Calculated properties

1. AcGaN₂ in P2₁2₁2₁, #19, (012) face: DFT (r2SCAN) surface energy 1.13 J/m2
2. InSiSe₃ in P-31m, #162, wavelength: 470, thickness: 400, diameter: 20, bias: 0.8, gap: HSE06, bands: semilocal, shift: -0.28: HSE06, with r2SCAN's spin-orbit correction and a shift set by hand (remark: with an input set by hand) theoretical band gap in the photodiode 1.34 eV